CH3C(CH)N–NiSi(010) adsorption system (nickel/silicon surface termination, Miller indices in the b < a < c setting)
functional: rev-vdW-DF2
remark: this method missed its lab check
ΔEf (vs. CH4(g), NH3(g), H2(g)): 2.46 eV

OH adsorbed on Ir(111) precovered with 2.5 Me-amd per nm², 1.61 nm² cell, Me-amd: N,N'-dimethylacetamidinate
functional: RPBE//rev-vdW-DF2
remark: the same calculation in rev-vdW-DF2 missed its lab check on clean surfaces
ΔEf [H2O(g)/H2(g) reference]: 0.53 eV